First-principles data

1. amorphous InGaZnO4 (cooled at 270 K/ps), Zn atom (bonded to 4 O; 3.15 Å from the defect) (the higher in coupling of 2 such) at interstitial H (charge +1; as a hydroxyl; nearest metals Ga at 2.4 Å, Zn at 2.4 Å, Zn at 2.6 Å, Zn at 2.9 Å and Zn at 3.2 Å): HSE06 on r²SCAN geometries (remark: such values missed their lab check; a learned potential made the glass) quadrupole coupling C_Q of ⁶⁷Zn 18.5 MHz